Calculated properties

According to optB88-vdW, MoTaS4 [P-6m2, No. 187] has a density of states within about 0.4 eV of the Fermi level of 0.339 states/eV per atom. According to DFT-LDA, In7GaAsSb7 [P1, No. 1] has a calculated gap between filled and empty levels of 0.025 eV. At the PBE0@PBE level, the Ga3PAsSb (010) surface [Cm, No. 8] (8.1 Å film) shows an ionization energy of 5.63 eV. According to PBE+D3(BJ), ScSbSeTe2 [R3m, No. 160] has a lattice constant a of 4.056 Å, a lattice constant c of 29.20 Å, a density of 5.997 g/cm³, a mean distance to the nearest neighbour of 2.861 Å and a mean spacing of the layers of 9.735 Å.